Compound & Symmetry & Functional & Mean mobility of electrons over crystal directions at 300 K [cm²/(V s)] & μ$_{e}$,ab (300 K) [cm²/(V s)] & μ$_{e}$,∥c (300 K) [cm²/(V s)] & Direction-averaged hole drift mobility at 300 K [cm²/(V s)] & μ$_{h}$ (⊥ c, 300 K) [cm²/(V s)] & Mobility of holes in the c direction at 300 K [cm²/(V s)] \\
\hline
rhombohedral CdMgS$_{2}$ & R3m & PBEsol on HSE06 bands+SOC & 280.3 & 283.7 & 273.6 & 19.32 & 26.12 & 5.733 \\